When the Co-Pt-Sn compound CoPt2Sn3 (space group P63/mmc) is calculated with DFT-r2SCAN, the energy of formation is -0.4 eV/atom.

When the zirconium ruthenium arsenide Zr4Ru7As6 (space group Im-3m) is calculated with revTPSS, the energy of formation is -0.8 eV/atom.

We ran r2SCAN+rVV10 on Br1 Dy1 Mo1 O4 (space group P-1) and found that its energy of formation is -2.7 eV/atom.

We ran r2SCAN+rVV10 on the barium germanide BaGe (space group I41/amd) and found that its mean surface energy of the equilibrium shape is 0.47 J/m², its share of the equilibrium shape on its main form of face is 46 %, its flatness of the equilibrium shape is 1.47, its elongation of the equilibrium shape is 1, its sphericity of the equilibrium shape is 0.88 and its formation energy of a 5 nm particle is -0.556 eV per atom.

When CuPd(HCO3)(NO3)3 (space group P21) is calculated with r2SCAN+U+rVV10, the shear modulus is 10 GPa and the Young's modulus is 26 GPa.

When the scandium zinc aluminum nitride Sc3Zn2AlN (space group Fd-3m) is calculated with DFT-PBEsol, the shear modulus is 87 GPa and the Young's modulus is 207 GPa.

We ran r2SCAN+rVV10 on the Li-Mg-Rh-Sn compound LiMgRhSn (space group F-43m) and found that its density is 6.55 g/cm³, its energy above competing phases is -7 meV/atom, its cohesive energy is 3.73 eV/atom and its states at Fermi level is 0.39 per eV per atom.

We ran HSE06+D3 on Na2InGaTe4 (space group I-4) and found that its net moment is 0.0 μB/atom.